Calculated properties

magnesium cadmium oxide MgCd3O4 in P-43m, no. 215, uniaxially strained by +0.75% along [110]; HSE06; calculated band gap: 1.81 eV